(131)-oriented Ni5Si surface (space group Cmmm), terminated by Ni5Si over Ni5Si by r²SCAN => displacement of surface nickel atoms away from the middle of the slab -0.03 Å, displacement of surface silicon atoms away from the middle of the slab -0.02 Å
(001)-oriented BaMg2Pt2 surface (space group I4/mmm), terminated by half a plane of Ba over Pt by r²SCAN => WF 2.01 eV
tungstenite (WS2) (space group P6_3/mmc), V_W-Nb_W complex by HSE => (-1/-2) charge transition level above the VBM 0.70 eV, (-1/-2) charge transition level below the CBM 0.81 eV
(010)-oriented Cd3TeSe2 surface (space group Fdd2), terminated by Se over Cd2Te, from the bulk band edges by HSE => ionization potential (IP) 6.06 eV
(100)-oriented CaLaMg surface (space group P4/nmm), terminated by CaLaMg over CaLaMg by r²SCAN => surface energy per unit area 0.73 J/m²
Zn5TeSe4 (space group I-4m2), N_Se, Wyckoff position 4f (0, 0.5, 0.05), growth conditions most favorable for the defect by r²SCAN with HSE06 band edges => formation energy (EF = Eg/2) 1.65 eV
(01-12)-oriented AgIrF6 surface (space group R-3), terminated by F over 2 F, from the bulk band edges by HSE => ionization potential (IP) 8.45 eV
Ti0.375Cd0.625S (space group P6_3mc), chemically disordered alloy by r²SCAN+rVV10 (remark: The cell didn't keep the structure that is given, since its atoms moved up to 1.2 Å from their sites, so its values are those of a distorted form) => site-averaged size of the atomic-sphere spin moment on titanium 1.03 μB
zinc-blende CdS, N_S by r²SCAN with HSE06 band edges => E_ZPL (electron capture, initial charge 0) 1.44 eV, lattice relaxation energy for electron capture by the 0 charge state 0.40 eV, average phonon energy for electron capture in charge state 0 27 meV, S (Huang–Rhys, lower bound) for e⁻ capture at q = 0 14.7, classical electron capture barrier for charge state 0 0.67 eV, PL peak position for radiative electron capture by the 0 charge state 1.04 eV
Ge5Si11 (space group P1), C_Ge, at (0, 0, 0) on Wyckoff site 1a, growth optimized to form this defect by r²SCAN with HSE06 band edges => formation energy (EF = Eg/2) 2.29 eV
inverse Heusler Fe2CoGe, dilute B_Ge by r²SCAN => heat of solution ΔH_sol at the solubility limit 1.82 eV, ΔV on adding the solute -5.5 Å³ per solute atom
KTbS2 (space group R-3m), Tb_i by r²SCAN+rVV10 with HSE06 band edges => number of unpaired electrons outside 4f shells in charge state +3 0.00, number of unpaired electrons outside 4f shells in charge state +2 1, number of unpaired electrons outside 4f shells in charge state 0 3